HSE06 run on monoclinic zirconium dioxide in P2₁/c, Ti_Zr–C_O center, charge +1, spin 1/2, on the O site with 3 Zr at a mean 2.09 Å, about C1 symmetry, nucleus: Zr with 6 O at 2.04 to 2.28 Å and 1 C at 2.69 Å, 2.69 Å from the atom with the most spin (remark: hardly checked against measurements for such a metal; this charge is never the stable one; the isotropic part lacks core polarization) finished: ⁹¹Zr dipolar hyperfine term T (A∥ = a_iso + 2T) = -2.16 MHz